orthorhombic Pb4As2S6ICl [#31]
functional: r2SCAN+rVV10 shifted to the HSE06 gap
static refractive index n(0): 2.82
ε_inf: 7.94
refractive index n (λ = 589 nm): 3.10
zero-frequency electronic birefringence Δn(0): 0.133
birefringence value (Δn) at λ = 589 nm: 0.180
direct absorption edge (α = 1 μm⁻¹): 2.76 eV